Computed values

Task: estimate the r²SCAN result for Li solute in tantalum nitride (P-62m) (rich limits set by the pure elements or spontaneous vacancies, ignoring other compounds) (remark: not checked against measurements; may not be converged with the cell's size; this route is in doubt).
Answer: equilibrium interstitial diffusion activation energy Q in the Ta-rich limit, measured from its lowest-energy site 5.29 eV and equilibrium interstitial diffusion activation energy Q in the N-rich limit, measured from its lowest-energy site 7.99 eV

Task: estimate the optB86b-vdW on r2SCAN geometries result for Au solute in Nb4N3 (niobium nitride) (I4/mmm) (rich limits set by the pure elements or spontaneous vacancies, ignoring other compounds) (remark: not checked against measurements).
Answer: equilibrium interstitial diffusion activation energy Q in the Nb-rich limit, measured from its lowest-energy site 4.81 eV and equilibrium interstitial diffusion activation energy Q in the N-rich limit, measured from its lowest-energy site 6.82 eV

Task: estimate the PBEsol on r2SCAN geometries result for dissolved Ag in Mo3Si (Pm-3n) (rich limits set by the pure elements or spontaneous vacancies, ignoring other compounds) (remark: not checked against measurements).
Answer: equilibrium interstitial diffusion activation energy Q in the Mo-rich limit, measured from its lowest-energy site 7.82 eV and equilibrium interstitial diffusion activation energy Q in the Si-rich limit, measured from its lowest-energy site 6.56 eV

Q: What does r²SCAN give for Sn solute in tantalum hemicarbide (P-3m1) (rich limits set by the pure elements or spontaneous vacancies, ignoring other compounds) (remark: not checked against measurements)?
A: The equilibrium interstitial diffusion activation energy Q in the Ta-rich limit, measured from its lowest-energy site is 8.78 eV and the equilibrium interstitial diffusion activation energy Q in the C-rich limit, measured from its lowest-energy site is 9.88 eV.